Calculated properties

bare Ru(0001), surface Ru atom (bonded to 9 Ru, and to Br of the adsorbate; level with the adsorbate-free surface's top heavy atom) beside intact adsorbed HBr, coverage 0.99 per nm²; r2SCAN+rVV10 (remark: at best metastable, as a reacted form is lower); shortest bond length Ru-Ru 2.60 Å; longest bond length Ru-Ru 2.73 Å; bond length Ru-Br (to the adsorbate) 2.63 Å